DFT results

Within DFT-HSE06, the (010) surface of NbRu2NiAl2 [Amm2] (6.3 Å film) is found to have a work function φ of 4.57 eV.
Within rVV10, Ga₂RaBr₆ [R3] is found to have a mean atomic volume of 36.0 Å³ per atom.
BaMgO2 [P4/nmm] was studied in r2SCAN+D4, where its mean atomic volume equals 15.0 Å³ per atom.
Within DFT-HSE06, Ni₄PdLa₂Sb₃ [P4̄m2] is found to have a density of states within about 0.4 eV of the Fermi energy of 0.440 states/eV per atom.
A neutral vacant sulfur site (site 2 of 4) in CdS (cadmium sulfide) [R3m] (32-atom cell) was studied in DFT-HSE06, where its average outward movement of the atoms coordinating the defect site equals -0.225 angstrom and its maximum displacement of a host atom from its unrelaxed position equals 0.633 angstrom.
Within DFT-PBEsol, a neutral zinc antisite on the beryllium site (site 1 of 2) in Zn₃Cd₂Be₂S₇ [Cm] (42-atom cell, from the pure elements) is found to have an energy of formation of 0.37 eV.
Within DFT-HSE06, Ir₄Mo₁₁Cd [P1] (middle pair) (remark: doubtful: it includes the strain energy of another functional's geometry) is found to have an energy of the pair relative to the two isolated defects of 0.452 eV.
Within DFT-PBEsol, a cerium-on-lanthanum substitution in double perovskite TiLa₂MgO₆ (1 in 8) is found to have a computed widest gap in the density of states around EF of 2.919 eV and a computed energy of the lowest unoccupied state relative to the highest occupied state of 0.141 eV.